Simulation summary

| Compound | Space group | Theory | Plasma frequency of the conduction electrons [eV] |
|---|---|---|---|
| Ba2Ag2I | R-3m | r2SCAN+rVV10, from the optical spectrum | 3.20 |